At the RPBE//rev-vdW-DF2 level, the Al(N,N'-dimethylacetamidinate)(CH₃)₂ fragment on Al/Rh-terminated RhAl(110) (Me-amd: N,N'-dimethylacetamidinate) (remark: the same calculation in rev-vdW-DF2 missed its lab check) shows an E_ads (negative if bound) of 0.22 eV and a formation energy relative to Al(s), CH₄(g), NH₃(g) and H₂(g) of 5.86 eV.
At the r2SCAN+rVV10//rev-vdW-DF2 level, MoO(NH)(OH)* dissociation to Mo(NH)(OH)* and O* on the Mo/N termination of β-Mo₂N(001) (remark: the same calculation in rev-vdW-DF2 missed its lab check) shows a barrier height from the adsorbed reactant to the transition state of 0.87 eV.
At the r2SCAN-D4//ωB97X-D3(BJ) level, the gas-phase ion-pair formation e⁻ + Ir(allyl)(CO) → Ir(allyl)⁻ + CO⁺ + e⁻ (remark: not checked against measurements) shows a thermodynamic threshold energy at 0 K of 15.92 eV.
According to HSE06-D3(BJ) on r2SCAN+rVV10 geometries, the MoSSe/MoSe₂ heterobilayer with AbA BcB stacking (top layer S-Mo-Se from the bottom up) (sites labeled bottom to top, uppercase for anions and lowercase for cations, strained to the same lattice parameter) (remark: not checked against measurements) has an electrostatic potential jump from the vacuum below to the vacuum above of 650.1 mV.